DFT results

Calculations on the gas-phase reaction SeH(hmds) → SeH + hmds (hmds: bis(trimethylsilyl)amido) with a collision-limit estimate on PBE0-D3(BJ) (remark: not checked against measurements) yield a log10 of the upper-bound first-order rate constant (s⁻¹) in the high-pressure limit at 200 °C of -8.6, a log10 of the upper-bound first-order rate constant (s⁻¹) in the high-pressure limit at 300 °C of -3.9 and a log10 of the upper-bound first-order rate constant (s⁻¹) in the high-pressure limit at 400 °C of -0.6. With CCSD(T)//ωB97X-D3(BJ), we obtain for the gas-phase dissociation RuHF → RuH + F (remark: not checked against measurements; a ground state's spin is unsure) a ΔE$_{diss}$(0 K) of 4.50 eV. With PBE0-D3(BJ)//ωB97X-D3(BJ), we obtain for the gas-phase dissociative electron attachment e⁻ + ZnEt(OSiMe3) → ZnEt + OSiMe3⁻ (remark: not checked against measurements) a thermochemical threshold at 0 K of 1.62 eV. With transition-state theory on ωB97M-V//r2SCAN+rVV10, we obtain for HfCl4 adsorbed on amorphous WO$_{3}$ with an OH density of 4.1 nm⁻², as a model of native W oxide (1.46 nm² cell) (remark: not checked against measurements; one patch of a glass that a learned potential made) an Arrhenius E$_{a}$ for molecular desorption at 250 °C of 1.16 eV, a common logarithm of k$_{des}$ in s⁻¹ for the molecularly adsorbed species leaving intact at 150 °C of 3.5, a common logarithm of k$_{des}$ in s⁻¹ for the molecularly adsorbed species leaving intact at 250 °C of 6.1, a common logarithm of k$_{des}$ in s⁻¹ for the molecularly adsorbed species leaving intact at 350 °C of 7.9 and a common logarithm of k$_{des}$ in s⁻¹ for the molecularly adsorbed species leaving intact at 450 °C of 9.2. Calculations on the reaction La(C2H5)* + F* + C2H6(g) → La(C2H5)2* + HF(g) at a top La atom (originally bonded to 9 F) on LaF$_{3}$(0001) surface (1.33 nm² cell) with RPBE//r2SCAN+rVV10 (remark: not checked against measurements; a state may be metastable) yield a ΔE of ligand uptake of 3.41 eV. With r2SCAN meta-GGA, we obtain for interstitial Ag in hexagonal La$_{2}$O$_{3}$ (in the lowest form on its migration path) (remark: not checked against measurements) a lowest principal value of the elastic dipole tensor for q = +1, E$_{F}$ = E$_{VBM}$ (positive = expansive) of 8.1 eV, an intermediate principal value of the elastic dipole tensor (positive = expansive) for charge state +1, Fermi level at the VBM of 8.1 eV and a largest eigenvalue of the defect force-dipole tensor at charge +1, with the Fermi level at the valence band edge (positive when the defect expands the lattice) of 9.3 eV. With r2SCAN-D4//ωB97X-D3(BJ), we obtain for the gas-phase dissociative ionization e⁻ + HfCl3(NEt2) → HfCl3 + NEt2⁺ (rearranged) + 2 e⁻ (remark: not checked against measurements) a thermochemical threshold at 0 K of 9.28 eV. With HSE06 hybrid DFT, we obtain for P on O's site in alpha-quartz SiO2 (P3221) (charge 0, spin 1/2, about C1 symmetry, nucleus: O with 2 Si at 1.61 to 1.62 Å, 3.35 Å from the atom with the most spin) a spin-up minus spin-down p occupation in the atom's PAW sphere of 0.007 electrons. Calculations on the reaction SiH3CH3(g) → SiH2CH3* + H* (dissociative adsorption) at the two atoms of one dimer (bare Si and bare Si) on clean Si(001)-2×1, strained by −1.5% in its plane (2.29 nm² cell) with transition-state theory on HSE06-D3(BJ)//r2SCAN+rVV10 (remark: r2SCAN+rVV10 missed its lab check on barriers) yield a log rate (base 10, s⁻¹ per free site) with the gas at 1 Torr as the initial state, at 400 °C of 4.1, a log rate (base 10, s⁻¹ per free site) with the gas at 1 Torr as the initial state, at 600 °C of 3.6, a log rate (base 10, s⁻¹ per free site) with the gas at 1 Torr as the initial state, at 800 °C of 3.3, a log rate (base 10, s⁻¹ per free site) with the gas at 1 Torr as the initial state, at 1000 °C of 3.2, a common logarithm of the rate constant in s⁻¹ for the adsorbed reactant to cross the barrier at 400 °C of 9.7 and a common logarithm of the rate constant in s⁻¹ for the adsorbed reactant to cross the barrier at 600 °C of 10.2. With r2SCAN+rVV10, we obtain for the 4-cation-layer rutile (P42/mnm) GeO$_{2}$(110) slab in vacuum (2×1 cell, with 4 H2O taken up on each face per 36 Å² cell) (remark: not checked against measurements) a deviation of the cation interplanar spacing d_1,2 from its bulk value (planes indexed from the surface, averaged over the two film surfaces) of 0.1 % and a deviation of the cation interplanar spacing d_2,3 from its bulk value (planes indexed from the surface, averaged over the two film surfaces) of 0.0 %. Calculations on gaseous NbMe5 (name: pentamethylniobium) with ωB97M-V//ωB97X-D3(BJ) yield an energy of the relaxed cation relative to the cation at the neutral geometry of -1.11 eV and an energy change of the anion on relaxation from the neutral geometry of -0.23 eV. With LAK on r2SCAN geometries, we obtain for the monoclinic β polymorph of Ga$_{2}$O$_{3}$ (C2/m) with Ga-site In doping (site fraction 8.33%, dopant density 3.2×10²¹/cm³) (periodic array of neutral dopants, site beside 6 O, at the undoped r2SCAN lattice, no spin-orbit coupling) (remark: not checked against measurements) a dopant scattering strength for electrons 1.74 eV from the band edge at scattering vector 0.87 Å⁻¹, as rms matrix element times cell volume of 17 eV Å³. With ωB97M-V//r2SCAN+rVV10, we obtain for the reaction Ga* + 3 F* + HCOOH(g) → Ga vacancy + GaF2(HCOO)(g) + HF(g) at a top Ga atom (originally bonded to 5 F) on GaF$_{3}$(01$\bar{1}$2) slab at its fivefold-coordinated site (2.01 nm² cell) (remark: r2SCAN+rVV10 missed its lab check on which materials etch) an overall reaction energy per atom removed of 4.10 eV. Calculations on SiClCH2CHCH2(ads) → SiCH2CHCH2(ads) + Cl(ads) on CoSi(100) with mixed Co/Si termination with r2SCAN+rVV10//rev-vdW-DF2 (remark: not checked against measurements; the slab's lower magnetic state isn't used) yield a surface reaction energy ΔE, each adsorbate in its own cell of 0.32 eV. With rev-vdW-DF2//r2SCAN+rVV10, we obtain for the reaction O-H* + Ru(EtCp)2 → O-Ru(EtCp)* + EtCpH (Ru(EtCp)2 = bis(ethylcyclopentadienyl)ruthenium) on amorphous Al$_{2}$O$_{3}$ surface with an OH density of 7.2 nm⁻² (1.11 nm² cell) (remark: r2SCAN+rVV10 missed its lab check on barriers; one patch of a glass that a learned potential made; the slab has a lower form) an energy of the transition state with respect to the separated reactants of 0.94 eV. With B2GP-PLYP-D3(BJ)//ωB97X-D3(BJ), we obtain for the gas-phase dissociative electron attachment e⁻ + CF2=CFCH=CH2 → CH2CHCCF2⁻ + F (parent molecule: 1,1,2-trifluoro-1,3-butadiene) (remark: not checked against measurements) a thermochemical threshold at 0 K of 3.05 eV.